Crystal  Space group  System  Method  Result
hexagonal MoAs  P-6m2, no. 187  on the lattice of MoP  PET-OMAD-S (machine-learned potential)  min. optical phonon freq. at Γ (imag. as negative) 339.2 1/cm
Sr3Lu2O5Te  P4/mmm  -  LDA  volume 17.9 Å3/atom
tetragonal ordered In2P0.5As0.5Bi  P-42m, no. 111  -  PET-OMAD-S (machine-learned potential)  volume 31.9 Å3/atom
tetragonal ZnIn2GeN4  I-42m, no. 121  -  AM05  volume 13.5 Å3/atom
orthorhombic HfTi2V6Mn3  Immm, no. 71  -3.6% biaxial strain in the (001) plane, other dimensions held  HISS  calculated E_gap 0.00 eV
RbBa2SbO  P4/mmm  -  r2SCAN  formation energy per atom -1.68 eV/atom
monoclinic Rb3BAs2  C2/c, no. 15  at 1.5 GPa  GW (G0W0@PBEsol)  calculated E_gap 2.61 eV
trigonal Sc2GaAl3N6  P3m1, no. 156  -  PET-MAD-S 1.6 (machine-learned potential)  elastic stiffness coefficient c44 142.4 GPa; Poisson's ratio (Voigt–Reuss–Hill average) 0.217; aggregate compressional wave velocity VP 9.738 km/s; polycrystalline shear wave velocity 5.856 km/s; θD from the mean sound velocity 912.4 K